Simulation summary

At the r2SCAN+D3(BJ) level, a neutral Nb vacancy defect (VNb) in Hf1 Nb1 O4 in No. 113 (24 atoms per supercell) (remark: doubtful: a missing or small moment may come from starting with too little spin, or none) shows a density of electronic states g(E) within roughly 0.4 eV on either side of the Fermi level of 0.382 states/eV per atom.

At the PBEsol level, K substituting for Ba in BaMgSnAs2 in Cc (1 in 6) shows a density of electronic states g(E) within roughly 0.4 eV on either side of the Fermi level of 0.145 states/eV per atom.

At the r2SCAN+SOC level, Au2 In1 Sr1 in No. 194 shows a density of electronic states g(E) within roughly 0.4 eV on either side of the Fermi level of 0.437 states/eV per atom.

According to PBEsol, Sb incorporated on the Bi sublattice (SbBi) in As2 Bi1 La4 Se1 in No. 10 (1 in every 4 substituted) has a density of electronic states g(E) within roughly 0.4 eV on either side of the Fermi level of 0.320 states/eV per atom.

At the HISS level, a neutral Sr vacancy (site 2 of 2) in Sr3ScIn12 in P4/mmm (32-atom cell) shows a density of electronic states g(E) within roughly 0.4 eV on either side of the Fermi level of 0.432 states/eV per atom.

According to r²SCAN, Ru substituting for Sb in famatinite Cu3SbS4 in I-42m (1 in 4) has a density of electronic states g(E) within roughly 0.4 eV on either side of the Fermi level of 0.294 states/eV per atom.

At the HSE12s level, C3 Hf2 Nb1 in No. 164 shows a density of electronic states g(E) within roughly 0.4 eV on either side of the Fermi level of 0.198 states/eV per atom.

At the HSE06 level, C2 Hf1 S2 Sc3 in No. 156 shows a density of electronic states g(E) within roughly 0.4 eV on either side of the Fermi level of 0.215 states/eV per atom.

At the HSE06 level, Pd incorporated on the Co sublattice (PdCo) in As1 Co1 Ni1 in No. 216 (1 in every 8 substituted) shows a density of electronic states g(E) within roughly 0.4 eV on either side of the Fermi level of 0.475 states/eV per atom.

According to MS0, TiPd2 in I4/mmm has a density of electronic states g(E) within roughly 0.4 eV on either side of the Fermi level of 0.606 states/eV per atom.

According to r²SCAN, Cu3Zn in P63/mmc (remark: doubtful) has a density of electronic states g(E) within roughly 0.4 eV on either side of the Fermi level of 0.245 states/eV per atom.

According to r²SCAN, Zn incorporated on the Ag sublattice (ZnAg) in alpha′-Ag3In in No. 221 (1 in every 24 substituted) (remark: doubtful) has a density of electronic states g(E) within roughly 0.4 eV on either side of the Fermi level of 0.296 states/eV per atom.